Compound; Symmetry; Method; Result
C4H10I3NZr; P-1; r2SCAN+rVV10; "field gradient Vzz (N) 5.72 ×10²¹ V/m²; field gradient's asymmetry (N) 0.52; quadrupole coupling size (N) 2.83 MHz; highest NQR line (N) 2.49 MHz; field gradient Vzz (Zr) -10.5 ×10²¹ V/m²; field gradient's asymmetry (Zr) 0.69"
LaAuBi; C2/m, No. 12; r2SCAN+rVV10; "field gradient Vzz (La) -4.62 ×10²¹ V/m²; field gradient's asymmetry (La) 0.52; quadrupole coupling size (La) 23.0 MHz; highest NQR line (La) 4.80 MHz; field gradient Vzz (Bi) -23.1 ×10²¹ V/m²; field gradient's asymmetry (Bi) 0.92"
RhSBr; F-43m, No. 216; r²SCAN; "field gradient Vzz (Br) -10.9 ×10²¹ V/m²; field gradient's asymmetry (Br) 0.00; quadrupole coupling size (Br) 81.6 MHz; highest NQR line (Br) 40.8 MHz"
CaGaSbO5; C2/c; r²SCAN; "field gradient Vzz (Ca) 6.03 ×10²¹ V/m²; field gradient's asymmetry (Ca) 0.19; quadrupole coupling size (Ca) 5.95 MHz; highest NQR line (Ca) 1.27 MHz; field gradient Vzz (Ga) 3.10 ×10²¹ V/m²; field gradient's asymmetry (Ga) 0.68"
AgHg2I; R3m, No. 160; r2SCAN+rVV10; "field gradient Vzz (Ag) 4.43 ×10²¹ V/m²; field gradient's asymmetry (Ag) 0.00; field gradient Vzz (I) -32.4 ×10²¹ V/m²; field gradient's asymmetry (I) 0.00; quadrupole coupling size (I) 539 MHz; highest NQR line (I) 162 MHz"
Ti4IrPd; P4/mmm, No. 123; r²SCAN; "field gradient Vzz (Pd) -6.09 ×10²¹ V/m²; field gradient's asymmetry (Pd) 0.00; quadrupole coupling size (Pd) 97.2 MHz; highest NQR line (Pd) 29.2 MHz"
YPd4In2Al; R-3m, No. 166; r²SCAN; "field gradient Vzz (Al) -1.62 ×10²¹ V/m²; field gradient's asymmetry (Al) 0.00; quadrupole coupling size (Al) 5.74 MHz; highest NQR line (Al) 1.72 MHz"
KSb2O4H2Te2; R-3, No. 148; r²SCAN; "field gradient Vzz (K) 2.69 ×10²¹ V/m²; field gradient's asymmetry (K) 0.73; quadrupole coupling size (K) 3.92 MHz; highest NQR line (K) 2.12 MHz"
AgZnNi2F8; C2/m, No. 12; r2SCAN+U; "field gradient Vzz (Ag) -23.4 ×10²¹ V/m²; field gradient's asymmetry (Ag) 0.08; field gradient Vzz (Zn) -4.09 ×10²¹ V/m²; field gradient's asymmetry (Zn) 0.83; quadrupole coupling size (Zn) 12.1 MHz; highest NQR line (Zn) 3.28 MHz"
Ag2ZnGeTe4; I-42m, No. 121; r2SCAN+rVV10; "field gradient Vzz (Ge) 0.73 ×10²¹ V/m²; field gradient's asymmetry (Ge) 0.00; quadrupole coupling size (Ge) 3.48 MHz; highest NQR line (Ge) 0.580 MHz; field gradient Vzz (Te) 47.5 ×10²¹ V/m²; field gradient's asymmetry (Te) 0.53"
TlPdRhF6; P312, No. 149; r²SCAN; "field gradient Vzz (Tl) -7.54 ×10²¹ V/m²; field gradient's asymmetry (Tl) 0.00; field gradient Vzz (Rh) -1.51 ×10²¹ V/m²; field gradient's asymmetry (Rh) 0.00; field gradient Vzz (F) 12.0 ×10²¹ V/m²; field gradient's asymmetry (F) 0.98"
C8H9F8N4NiSb; P4/nmm, No. 129; r2SCAN+rVV10; "field gradient Vzz (Ni) 9.38 ×10²¹ V/m²; field gradient's asymmetry (Ni) 0.00; quadrupole coupling size (Ni) 36.7 MHz; highest NQR line (Ni) 18.4 MHz; field gradient Vzz (Sb) -4.15 ×10²¹ V/m²; field gradient's asymmetry (Sb) 0.00"
double perovskite Sr2ScReO6; -; r²SCAN; "field gradient Vzz (Sr) -2.49 ×10²¹ V/m²; field gradient's asymmetry (Sr) 0.58; quadrupole coupling size (Sr) 18.4 MHz; highest NQR line (Sr) 2.98 MHz; field gradient Vzz (Sc) -1.79 ×10²¹ V/m²; field gradient's asymmetry (Sc) 0.38"
ordered Mg0.8Zn0.2Ga; P4/mmm, No. 123; r²SCAN; "field gradient Vzz (Zn) -1.90 ×10²¹ V/m²; field gradient's asymmetry (Zn) 0.00; quadrupole coupling size (Zn) 5.61 MHz; highest NQR line (Zn) 1.68 MHz"
Sr2Ir4Ge3As; P-4m2, No. 115; r²SCAN; "field gradient Vzz (Sr) 1.28 ×10²¹ V/m²; field gradient's asymmetry (Sr) 0.90; quadrupole coupling size (Sr) 9.42 MHz; highest NQR line (Sr) 1.46 MHz; field gradient Vzz (As) -7.64 ×10²¹ V/m²; field gradient's asymmetry (As) 0.00"
Ca2CuAuAs2; P-6m2, No. 187; r²SCAN; "field gradient Vzz (Ca) -0.04 ×10²¹ V/m²; field gradient Vzz (Cu) 7.55 ×10²¹ V/m²; field gradient's asymmetry (Cu) 0.00; quadrupole coupling size (Cu) 40.2 MHz; highest NQR line (Cu) 20.1 MHz"
ordered Rb0.8K0.2H; Immm, No. 71; r2SCAN+rVV10; "field gradient Vzz (K) -0.75 ×10²¹ V/m²; field gradient's asymmetry (K) 0.60; quadrupole coupling size (K) 1.09 MHz; highest NQR line (K) 0.578 MHz"
2H-SnS2; P-3m1; r2SCAN+rVV10; "field gradient Vzz (Sn) 1.02 ×10²¹ V/m²; field gradient's asymmetry (Sn) 0.00; field gradient Vzz (S) -4.88 ×10²¹ V/m²; field gradient's asymmetry (S) 0.00; quadrupole coupling size (S) 8.19 MHz; highest NQR line (S) 4.10 MHz"
Ca2Rh3IrSb4; P-4m2, No. 115; r²SCAN; "field gradient Vzz (Ca) 0.55 ×10²¹ V/m²; field gradient's asymmetry (Ca) 0.35; quadrupole coupling size (Ca) 0.540 MHz; highest NQR line (Ca) 0.114 MHz"
Sr3O2(PO4); Cmc21, No. 36; r²SCAN; "field gradient Vzz (P) -0.53 ×10²¹ V/m²; field gradient's asymmetry (P) 0.49"
Nb14InSn; Cmmm, No. 65; r²SCAN; "field gradient Vzz (In) 6.16 ×10²¹ V/m²; field gradient's asymmetry (In) 0.83; quadrupole coupling size (In) 115 MHz; highest NQR line (In) 18.0 MHz; field gradient Vzz (Sn) -3.98 ×10²¹ V/m²; field gradient's asymmetry (Sn) 0.32"
La2PdSi2; C2/m; r²SCAN; "field gradient Vzz (Pd) 17.6 ×10²¹ V/m²; field gradient's asymmetry (Pd) 0.13; quadrupole coupling size (Pd) 281 MHz; highest NQR line (Pd) 83.9 MHz"
NaOsAsO6; C2, No. 5; r²SCAN; "field gradient Vzz (As) 3.56 ×10²¹ V/m²; field gradient's asymmetry (As) 0.66; quadrupole coupling size (As) 26.8 MHz; highest NQR line (As) 14.3 MHz"
LiBaLaCl6; P-31c, No. 163; r2SCAN+rVV10; "field gradient Vzz (Cl) -2.60 ×10²¹ V/m²; field gradient's asymmetry (Cl) 0.73; quadrupole coupling size (Cl) 5.13 MHz; highest NQR line (Cl) 2.78 MHz"